Calculated properties

compound & symmetry & system & method & remark & result & experiment \\
\hline
FrCsTeCl₆ & F4̄3m, cubic & - & LC-ωPBE & - & calculated band gap 8.11 eV & - \\
Sr₆LiMgPd₆ & C2/m, monoclinic & - & vdW-DF2 & - & N(E) within ~0.4 eV of EF 0.436 states/eV per atom & - \\
hexagonal CdS & - & - & v2-sregTM & - & calculated max. energy gap near EF 1.381 eV; calculated electronic gap between occupied and empty levels 1.381 eV & band gap 2.42 eV (bulk) \\
Mg2HfZrN4 & P2/m & Li substituting for Mg (site 1 of 2), 1 in 8 & DFT (PBEsol) & - & calculated max. energy gap near EF 1.164 eV; calculated electronic gap between occupied and empty levels 0.000 eV & - \\
chalcopyrite AgTlS₂ & - & - & DFT-LDA & - & mean atomic volume 24.0 Å^3/atom & - \\
Ta₃As(110) surface & I4̄, tetragonal & 14.5 Å thick film & r2SCAN+SOC & - & N(E) within ~0.2 eV of EF 0.620 states/eV per atom & - \\
Ti₃TaNb & C2/m, monoclinic & - & SevenNet-l3i5 (machine-learned potential) & - & mean atomic volume 17.6 Å^3/atom & - \\
scrutinyite (PbO₂) & - & (010) surface, 14.8 Å thick film & GAM & - & E_vac − E_CBM 6.95 eV & - \\
Mg4IrCu3 & P4/mmm & neutral Cu vacancy (site 1 of 3), 32-atom cell, from the pure elements & DFT (PBEsol) & - & energy of formation 0.44 eV & - \\
GaGeO₃ & P3̄1m, trigonal & - & DFT (PBEsol) & - & average high-frequency dielectric constant 4.044; orientationally averaged refractive index in the long-wavelength limit 2.011 & - \\
Pd3Te2 & Cmcm & (100) surface, 5.8 Å film & r2SCAN meta-GGA & - & N(E) within ~0.2 eV of EF 0.450 states/eV per atom & - \\
RuB(101̄0) surface & P6₃/mmc, hexagonal & 4.9 Å thick film & HSE06 hybrid DFT & - & calculated band gap 0.00 eV & - \\
Ag₃CuAl₂ & P3m1, trigonal & - & r2SCAN meta-GGA & - & N(E) within ~0.4 eV of EF 0.279 states/eV per atom & - \\
Ta₃TiV₆W₂ & R3m, rhombohedral & - & vdW-DF2 & doubtful: it includes the strain energy of another functional's geometry & formation energy from the elements -0.05 eV per atom & - \\
Ta₃Nb₄Rh(110) surface & P4/mmm, tetragonal & 11.5 Å thick film & HSE06 hybrid DFT & - & workfunction 4.56 eV & - \\
Y₂SbTe(112̄0) surface & R3̄m, rhombohedral & 8.6 Å thick film & r2SCAN meta-GGA & - & mean nearest-neighbour (NN) spacing 3.018 Å; geometric slab thickness excluding atomic radii 7.050 Å; min. internuclear distance 2.938 Å & - \\
TiIrP & Pnma, orthorhombic & P_Ti×, supercell of 24 atoms & PBEsol+U & - & N(E) within ~0.4 eV of EF 0.376 states/eV per atom & - \\
ZrMoHfTaC₂N₂ & C2/m, monoclinic & - & HSE06 hybrid DFT & doubtful: it includes the strain energy of another functional's geometry & mixing energy relative to Zr₂HfTaC₂N₂ and Mo₂HfTaC₂N₂ in the C2/m structure -53.77 meV atom⁻¹ & - \\
Ti₂Sn & P6₃/mmc, hexagonal & - & HSE06 hybrid DFT & - & N(E) within ~0.4 eV of EF 0.441 states/eV per atom & - \\
Sr₂AuZn₃ & Fmmm, orthorhombic & Va_Sr× (next to 4 Au and 8 Zn), supercell of 36 atoms & r2SCAN meta-GGA & - & N(E) within ~0.4 eV of EF 0.590 states/eV per atom & - \\
NbCoTe2 & Cmce & - & r2SCAN+D3(BJ) & - & formation energy from the elements -0.36 eV per atom & - \\
AgInTeSe & Pc, monoclinic & - & r2SCAN meta-GGA & - & electron band mass 0.07 m_e & - \\
MoRh₄Pt₄(110) surface & I4/mmm, tetragonal & 11.5 Å thick film & DFT (PBEsol) & - & N(E) within ~0.2 eV of EF 1.052 states/eV per atom & - \\
Cd3Hg2S5 & Imm2 & - & r2SCAN meta-GGA & - & electron band mass 0.09 m_e & - \\